Simulation summary

Calculations on SiHF3 adsorbed on Si-terminated t-MoSi2(112) with rev-vdW-DF2 yield a ZPE change on adsorption of 0.01 eV, a net atoms-in-molecules (AIM) charge of the adsorbate of -0.05 e, an adsorbate-induced work function change, one adsorbate per 1.24 nm² of 0.27 eV and a highest harmonic vibrational frequency of the adsorbate of 2269 cm⁻¹.